First-principles data

amorphous In-Zn oxide (In:Zn = 1:1), In atom (bonded to 6 O at 2.12 to 2.28 Å), defect-free, quenched sample 4 / HSE06 on r2SCAN geometries (remark: such values missed their lab check, which had only other elements; a learned potential made the glass) / quadrupole coupling constant C_Q of ¹¹⁵In: 157 MHz
a-InGaZnO (In:Ga:Zn = 3:1:1), 14 Zn atoms, defect-free, quenched sample 1 / r2SCAN (remark: not checked against measurements; a learned potential made the glass) / initial-state σ(ΔE<sub>B</sub>) of Zn 1s across atoms: 0.24 eV / minimum initial-state Zn 1s binding energy shift relative to the mean: -0.27 eV / highest initial-state Zn 1s binding energy minus the mean for the same atoms: 0.43 eV
zinc-blende InP in F-43m, cubic, Va<sub>P</sub> defect, charge +2, spin 1/2, about C3v symmetry, nucleus: P with 4 In at 2.55 to 2.56 Å, 6.27 Å from the atom with the most spin, mean of 6 alike / DD-PBE0 on HSE06 geometries (remark: this charge is never the stable one) / net unpaired spin inside the atomic Voronoi polyhedron: 0.004 electrons
a-InGaZnO<sub>4</sub> cooled at a rate of 3 × 10¹² K/s, O atom (bonded to 1 In and 3 Zn; 3.86 Å from the defect) at interstitial H (charge -1; as H on metal; nearest metals In at 1.9 Å, Zn at 1.9 Å, Zn at 2.5 Å, In at 3.2 Å and In at 3.3 Å) / r2SCAN (remark: not checked against measurements; a learned potential made the glass; usually not the lowest form at this charge; includes a lasting rearrangement of the glass; without the cell's charged background, about 0.2 eV higher per unit of positive charge; with the core hole its sign may differ) / initial-state O 1s core-level binding energy shift relative to the O average in the defect-free film: -0.09 eV / defect-induced initial-state shift in the O 1s binding energy of the same atom: -0.04 eV